First-principles data

ordered CuGa₀.₅Al₀.₅SSe (C2, no. 5), Cl on the S site, 12.5% Cl by optPBE-vdW → net spin magnetic moment per cell 0.924 μB, maximum spin magnetic moment on a single atom 0.258 μB
MgYSn₂ (I4/mmm, no. 139) by DFT-HSE06 → computed E_gap 0.00 eV